Calculated properties

Sc3O5 (P21/c)
functional: r²SCAN
ΔH_f: -3.5 eV atom⁻¹

Sr2MoOS3 (Pca21)
functional: r²SCAN
ΔH_f: -2.0 eV atom⁻¹

Cr3TeSe2 (P63/mmc)
functional: r2SCAN+rVV10
ΔH_f: -0.6 eV atom⁻¹

MgCdSi (Pm)
functional: r²SCAN
ΔH_f: 0.0 eV atom⁻¹

SrCa3Cr4O8 (P4/mmm)
functional: r2SCAN+U
ΔH_f: -2.6 eV atom⁻¹

CsLi2As (I41/amd)
functional: r²SCAN
ΔH_f: -0.6 eV atom⁻¹

Cu2Ge2Te3 (P31)
functional: r2SCAN+rVV10
ΔH_f: -0.1 eV atom⁻¹

Y9C (P63/mmc)
functional: r²SCAN
ΔH_f: -0.1 eV atom⁻¹

Y2C3Sb (P1), nonmagnetic calculation
functional: r2SCAN+rVV10
ΔH_f: -0.6 eV atom⁻¹

ScBi3As4 (R-3m)
functional: r2SCAN+rVV10
ΔH_f: -0.3 eV atom⁻¹

Nb2S5 (Pmma)
functional: r2SCAN+rVV10
ΔH_f: -1.1 eV atom⁻¹

Mg2ZrO3 (P63/mmc)
functional: r²SCAN
ΔH_f: -2.7 eV atom⁻¹